Calculated properties

SnF4 surface with (001) orientation, reaction Sn(N2H4)* + N2H4(g) → Sn(N2H4)2* at a top Sn atom (originally bonded to 6 F), in-plane supercell area: 1.65 nm2
functional: rev-vdW-DF2//r2SCAN+rVV10
remark: not checked against measurements
reaction energy of the ligand's uptake: -1.25 eV

amorphous In-Zn oxide (In:Zn = 5:1), O atom (neighbours Zn at 1.92 Å (which has 4 O), In at 2.08 Å (5 O), In at 2.26 Å (6 O); 2.75 Å from the defect) at an O vacancy with one H 2.6 Å away (charge 0; as H on metal; the missing O was bonded to 3 In; the metals nearest to the vacant site are In at 2.0 Å, In at 2.1 Å, In at 2.3 Å, Zn at 3.3 Å and Zn at 3.3 Å)
functional: DFT-r2SCAN
remark: not checked against measurements; a learned potential made the glass; it may ionize in a larger cell; this form is never the stable one in HSE06
isotropic ¹⁷O hyperfine coupling: -46.3 MHz
principal ¹⁷O hyperfine value (smallest in size): -35.6 MHz
principal ¹⁷O hyperfine value (middle in size): -36.1 MHz
principal ¹⁷O hyperfine value (largest in size): -67.2 MHz